First-principles data

Calculations on the O_3≡Ge• center near the Ge(001)/nitrided GeO2 interface (5.1 Å into the amorphous GeO2 from interface 1, total charge 0, reaction: Ge• + H2O → Ge-OH + H) with LC-ωPBE (remark: one path at one site in one model; the released atom ends up bonded, not free; an end point may not be fully relaxed; the path dips below its end; not checked against measurements) yield an energy of the final state relative to the neutral dangling bond alone and H2O in the gas of -0.15 eV. Calculations on a dangling bond of N3≡Ga• type near the GaN(0001)/HfO2 interface (0.7 Å into the GaN from interface 1, the Ga face, (0001), of GaN against HfO2, total charge 0, reaction: Ga• + H2O → Ga-OH + H) with r²SCAN+rVV10 (remark: one path at one site in one model; the end was held apart, and is no minimum; the released atom ends up bonded, not free; not checked against measurements) yield an energy of the final state relative to the neutral dangling bond alone and H2O in the gas of -0.07 eV. Calculations on a Si dangling bond (three O back bonds) near the SiO2/Si(001) interface (model 4) (3.3 Å into the amorphous SiO2 from interface 1, total charge 0, reaction: Si• + H2O → Si-OH + H) with LC-ωPBE (remark: one path at one site in one model; the bonds that change differ from those named; only one step of a longer route, starting from an intermediate; not checked against measurements) yield an energy of the final state relative to the neutral dangling bond alone and H2O in the gas of -0.51 eV.